Calculated properties

[PBEsol] TiPd2Co intermetallic in #123: magnetocrystalline anisotropy per volume (positive for an easy axis) = -0.151 MJ/m³, orbital moment of the most magnetic element = 0.053 μB, Poisson's ratio (Hill average) = 0.274, longitudinal speed of sound in a polycrystal = 6.000 km/s, transverse speed of sound in a polycrystal = 3.349 km/s, elastic Debye temperature = 467.4 K